Simulation summary

r2SCAN molecular dynamics gives the recoil ejection of OH from the surface of hydroxylated monoclinic HfO2(001), with 7.6 bridging OH per nm² (kick along the outward normal to the group OH as a whole, which has 2 O-Hf bonds to the surface and whose O lies 0.51 Å below the highest atom, 1.06 nm² cell at 0 K, one trajectory after a recoil of 7.952 eV) a vertical displacement of OH at 5.79 fs of 0.54 Å, a vertical displacement of OH at 12.15 fs of 1.06 Å, a vertical displacement of OH at 19.34 fs of 1.58 Å, a vertical displacement of OH at 26.09 fs of 2.00 Å, a vertical displacement of OH at 35.02 fs of 2.50 Å and a vertical displacement of OH at 45.38 fs of 3.01 Å.
r2SCAN molecular dynamics gives the recoil ejection of OH from the surface of hydroxylated α-Al2O3(0001), with 15.3 bridging OH per nm² (kick along the outward normal to the group OH as a whole, which has 2 O-Al bonds to the surface and whose O lies 0.86 Å below the highest atom, 1.37 nm² cell at 0 K, one trajectory after a recoil of 8.56 eV) (remark: the fragment may still share charge with the slab where its flight was stopped) a vertical displacement of OH at 49.03 fs of 3.54 Å and a vertical displacement of OH at 57.86 fs of 4.00 Å.